Simulation summary

Q: What does r²SCAN+rVV10 give for Ti5Te4 (110) deposited on Lu (10-10)?
A: The ideal work of separation is 1.68 J/m2, the minimum atom–atom distance between film and substrate is 2.88 Å and the junction contact potential is 0.05 eV.

Task: estimate the r²SCAN+rVV10 result for Nb (110) deposited on monoclinic Ga2O3 (100) (remark: this method failed a lab check: work of separation).
Answer: ideal work of separation 2.05 J/m2

Task: estimate the r²SCAN+rVV10 result for AgAlS2 (101) deposited on Cu2CdGeSe4 (001).
Answer: ideal work of separation 0.50 J/m2, minimum atom–atom distance between film and substrate 2.23 Å and interfacial dipole shift 0.42 eV

Q: What does r²SCAN+rVV10 give for Pc Ag2ZnSiS4(010) on F-43m AlP(111)A?
A: The ideal work of separation is 1.33 J/m2, the minimum atom–atom distance between film and substrate is 2.28 Å and the interfacial dipole shift is 0.84 eV.